First-principles data

| crystal | space group | system | functional | remark | result |
|---|---|---|---|---|---|
| FeNaO2 | Pna21, no. 33 | temperature: 600 K | r2SCAN+U | - | 50% thermal conductivity accumulation frequency at 100 nm grain size 75 cm^-1; 90% thermal conductivity accumulation frequency at 100 nm grain size 192 cm^-1 |
| SnCrO2 | P63/mmc, no. 194 | temperature: 300 K | r2SCAN+U | metallic, and in good metals electrons carry most of the heat; the lattice part leaves out scattering by electrons, so may be too high | phonon thermal conductivity in the a direction inside one 100 nm grain 22 W/(m K); intragranular κ_lat along the b axis (grain size 100 nm) 22 W/(m K); phonon thermal conductivity in the c direction inside one 100 nm grain 5.0 W/(m K) |
| In2CaF8 | C2/m, no. 12 | - | r2SCAN | has imaginary modes; without LO-TO splitting | highest-frequency Γ mode without LO–TO splitting 488 cm^-1 |
| Pb2O2HI | C2/m, no. 12 | holes | r2SCAN + spin-orbit coupling | - | Seebeck coefficient S at T = 900 K and doping concentration 1e+18 cm⁻³ 742 μV/K; Seebeck coefficient S at T = 900 K and doping concentration 1e+19 cm⁻³ 544 μV/K; Seebeck coefficient S at T = 900 K and doping concentration 1e+20 cm⁻³ 346 μV/K; Seebeck coefficient S at T = 900 K and doping concentration 1e+21 cm⁻³ 151 μV/K |
| Ga4ZnAs4S | R3m, no. 160 | - | r2SCAN | signs depend on the cell's orientation | electronic contribution to the electro-optic coefficient r33 3.89 pm/V; electronic contribution to the electro-optic coefficient r22 -2.63 pm/V; electronic contribution to the electro-optic coefficient r51 -1.60 pm/V; electronic contribution to the electro-optic coefficient r13 -1.51 pm/V |
| La2TeO6 | P212121, no. 19 | temperature: 600 K | r2SCAN | - | cubic force at classical thermal amplitudes (% of harmonic) 20; four-phonon scattering as a percentage of all scattering of heat-carrying phonons 7; percentage contribution of tunneling to thermal conductivity 27 |
| RbYO2 | R-3m | - | r2SCAN | - | calculated direct band gap 4.32 eV |
| BaCaMg2Ge2 | P-3m1 | at 300 K | r2SCAN | metallic, and in good metals electrons carry most of the heat; the lattice part leaves out scattering by electrons, so may be too high | lattice heat conductivity 1.1 W/(m K); lattice thermal conductivity κ_pure of isotopically pure material 1.2 W/(m K); lattice thermal conductivity κ_L for 100 nm grains 0.96 W/(m K); lattice thermal diffusivity α_L 0.77 mm²/s; C_V 1.48 MJ/(m³ K); mode-heat-capacity-weighted average anharmonic linewidth as a percentage of frequency 6.9 |